PBEsol at r2SCAN's lattice run on monoclinic ZrO2 (P21/c), Si on Zr's site next to interstitial O, charge 0, at a 3-fold site of O, C1 symmetry (remark: the structure may be metastable in r2SCAN) finished: bond length O-O (at the defect) = 1.446 Å, bond length Si-O (the shortest at the defect) = 1.676 Å
r²SCAN run on Mn substituting for Al at the metastable form of the coincidence interface of RuAl(110) with O-terminated α-quartz SiO2(0001), area per solute 1.26 nm², supercell with 10:6 surface cells, rotation angle 0°, in-plane strains in SiO₂ of 1.1% and -1% (remark: not checked against measurements; an idealized interface, with no sites tried inside the SiO2; the partner has distorted; the clean interface may be only metastable; the host has moments that may be an artifact; the interface was relaxed in a higher electronic state; the conductor would break within itself first; the fracture surfaces are metastable; the bare oxygen-rich face may have a lower form) finished: free-surface segregation energy from a substitutional site in bulk RuAl (negative if bound) (solute on the RuAl fracture surface) = -0.26 eV
LDA run on t-ZrO₂:Be (P42/nmc) with 3.12% Be on the cation sublattice and 1.56% charge-compensating V_O on the O sublattice, on a (111) polar-phase template at +2% epitaxial strain, in its own energetically favored orientation, one Zr₃₁BeO₆₃ quasirandom configuration (remark: not checked against measurements; the tetragonal cell is distorted, and is tetragonal only on average) finished: shortest edge of the pseudocubic cell = 5.064 Å, middle edge of the pseudocubic cell = 5.066 Å, longest edge of the pseudocubic cell = 5.163 Å
rev-vdW-DF2 run on SiH₃SiHSiH₃(ads) → SiH₃SiH(ads) + SiH₃(ads) on mixed-terminated (Co/Si) CoSi(100) finished: Si-Si distance in the transition state (breaking bond) = 3.68 Å, magnitude of the transition state's imaginary frequency (rigid slab) = 140 cm-1, net Bader charge on the adsorbate in the transition state = 0.14 e, zero-point correction to the forward barrier = -0.02 eV
CCSD(T)//ωB97X-D3(BJ) run on dissociative (e,2e) ionization of gas-phase Nb(SH)₃ to SH⁺ and neutral Nb(SH)₂ (remark: not checked against measurements; the neutral has a lower form) finished: thermochemical threshold energy at 0 K = 13.89 eV
RPBE on rescaled PBEsol geometries run on cobalt disilicide, densely packed step exposing a triangular microfacet (step B) on the (111) facet, CaF2 structure, single-trilayer step on unreconstructed (331) vicinal, complete Si/Co/Si terraces of width 7.6 Å, next-to-lowest-energy PBEsol edge termination at the center of the chemical potential window, 4-coordinate Si as its least coordinated site, 1 additional Si per edge repeat compared with bulk plus terraces (remark: rough, as it depends on the slab's thickness; such dipoles came out smaller than the few measured ones) finished: step dipole moment per period (positive if it lowers the work function) = -0.078 D
RPBE run on F at the Σ3 symmetric tilt boundary with (112) boundary plane and [11̄0] tilt axis in fcc Rh, one segregated atom for every 0.71 nm² of boundary (remark: the same calculation in r2SCAN missed its lab check) finished: segregation energy from a substitutional site in bulk Rh (negative if bound) (most stable site) = -0.96 eV
RPBE//rev-vdW-DF2 run on reaction Ir(MeCp)(chd)(g) + 12 HCOOH(g) → Ir(s) + 24 CO(g) + 39/2 H2(g), chd: 1,3-cyclohexadiene (remark: this method missed its lab check, putting depositions too far uphill) finished: electronic reaction energy = 24.59 eV, reaction free energy with each gas at 1 bar (200 °C) = -0.80 eV, reaction free energy with each gas at 1 bar (300 °C) = -5.04 eV, reaction free energy with each gas at 1 bar (400 °C) = -9.30 eV
harmonic transition-state theory on rev-vdW-DF2 run on *CH₂CHCCH → *CHCHCCH + *H over Mo(110) (remark: this method missed its lab check on barriers) finished: log10 of the forward rate constant in s⁻¹ (200 °C) = 9.1, log10 of the forward rate constant in s⁻¹ (300 °C) = 9.9, log10 of the forward rate constant in s⁻¹ (400 °C) = 10.4, log10 of the backward rate constant in s⁻¹ (300 °C, per site at unit coverages) = 6.0, log10 of the reaction probability per collision from the gas (300 °C) = 0.0
r²SCAN run on low quartz (silicon dioxide), Ga(Si)–Hᵢ, net magnetization 1 μB (q = -1), 0 μB (q = -2), metastable geometry for q = -1 (remark: one charge is never the lowest (negative U); the pair isn't bound at some charges) finished: mass-weighted displacement ΔQ between the charge states (-1/-2) = 4.26 amu^½ Å, largest displacement of an atom between the charge states (-1/-2) = 0.68 Å
ωB97M-V/SMD//B3LYP-D4 run on the second transition state in the aqueous cleavage of the Si-O bond of Si(OSiH3)2Cl-OSiH3 (a cluster model of SiO2) by HF, 3 further explicit waters, etchant at 1 mol/L, associative path; at this point: H transfer finished: Si-O Wiberg bond order (bond to the leaving group) = 0.43, intrinsic atomic orbital charge on the central Si = 1.81 e, intrinsic atomic orbital charge on the leaving O = -0.88 e
DD-r2SCAN run on α-aluminium oxide (R3̄c, rhombohedral), point defect Ir(Al), overall spin moment 1 μB when the defect charge is -1, 2 μB when it is -2 (remark: one charge is never the lowest (negative U); the spin is unsure; such values missed their lab check) finished: relaxation energy (charge -1, from the geometry of charge -2) = 1.95 eV, Huang Rhys factor (charge -1, from the geometry of charge -2) = 41, effective phonon energy (charge -1, along the -1/-2 configuration coordinate) = 42 meV, relaxation energy (charge -2, from the geometry of charge -1) = 1.95 eV, Huang Rhys factor (charge -2, from the geometry of charge -1) = 46, effective phonon energy (charge -2, along the -1/-2 configuration coordinate) = 36 meV
RPBE on rescaled r2SCAN geometries run on titanium trialuminide (I4/mmm, tetragonal), one C atom captured by the Ti monovacancy, C adjacent to 4 Al and 1 Ti, including the cost of creating the vacancy, CH₄ as C source with H₂ as by-product, elemental reservoir for the removed Ti (remark: not checked against measurements; a site further from the vacancy may bind it more) finished: solution energy (without zero-point energy) = 4.67 eV, solution energy (with zero-point energy from r2SCAN) = 4.12 eV
HSE06 on r2SCAN+rVV10 cells run on amorphous La₂Hf₂O₇ (remark: a learned potential made the glass) finished: calculated gap with tail states = 5.19 eV
r²SCAN run on aluminium (Fm3̄m, cubic), point defect Hᵢ, most favorable position, H 4-fold coordinated by Al finished: Bader charge of H = -1.17 e, Bader volume of H = 8.0 Å³
PBEsol on r2SCAN geometries run on cadmium(II) telluride (F4̄3m, cubic), zinc on a cadmium site at a coherent twin boundary (CTB) on (111), twinned by rotation, not reflection, net charge 0 (remark: not checked against measurements) finished: segregation energy (on the site nearest the fault plane, negative if bound) = 0.009 eV, segregation energy (on the lowest site near the fault, negative if bound) = 0.000 eV